Crystal  Space group  System  Theory  Remark  Result  lab value
rock-salt TiC  Fm-3m  -  PBE  -  bulk modulus 252 GPa  bulk modulus 242 GPa (cubic, polycrystal, 293 K)
PbNa4O3  Cc  -  PBEsol  -  electron effective mass 1.53 m_e  -
ordered Sn1.5Ge1.5N4  Imm2  -  PBE  -  volume 12.0 Å³/atom  -
IrAl2  P4/mmm  -  PBEsol  -  density of states within about 0.2 eV of the Fermi level 0.320 states/eV per atom  -
Na3LiS4  P-3m1  -2.4% biaxial strain in the (0001) plane  LDA  -  electron effective mass 0.48 m_e  -
Cu2Ni2Co  R3m  -  r2SCAN  -  density of states within about 0.2 eV of the Fermi level 0.798 states/eV per atom; spin polarisation near the Fermi level -59.88 %; largest spin moment on one atom 1.992 μB  -
ordered Mg2Ge0.5Si0.5O4  P3m1  (0001) plane strained biaxially by -1.5%  MACE-MPA-0 (machine-learned potential)  -  energy relative to the unstrained cell 3.352 meV/atom; mean in-plane stress, positive in tension -3.340 GPa  -
AlGa3N3As  P3m1  -  PET-MAD-S 1.6 (machine-learned potential)  -  formation energy -0.45 eV/atom  -
ordered AlIn0.5Ga0.5O3  P-3m1  -  CHGNet 0.3.0 (machine-learned potential)  -  volume 10.6 Å³/atom  -
Li2Rb2AsBr  R3m  -  PET-MAD-S 1.6 (machine-learned potential)  without LO-TO splitting  highest zone-center phonon 364 cm-1  -
HfZr3Se8  R-3m  -  r2SCAN  -  volume 22.4 Å³/atom  -
NiCo2Si6  P-3m1  -3.6% biaxial strain parallel to (0001), zero out-of-plane strain  SevenNet-0 (machine-learned potential)  -  energy relative to the unstrained cell 37.33 meV/atom; mean in-plane stress, positive in tension -14.31 GPa  -
NbTiGe2Si2  F222  ε_[010] = -2%, uniaxial  revPBE  -  calculated band gap 0.00 eV  -
BaCdAsF  P4/nmm  +1% uniaxial strain along [001]  LDA  -  electron effective mass 0.24 m_e  -
scandium sesquioxide  C2/m  -  PBEsol  -  mean distance from the Sc site to its first shell of neighbours 2.094 Å  -
alpha-titanium  P63/mmc  -  PBE  doubtful  mean Fermi velocity 2.524 10⁵ m/s  -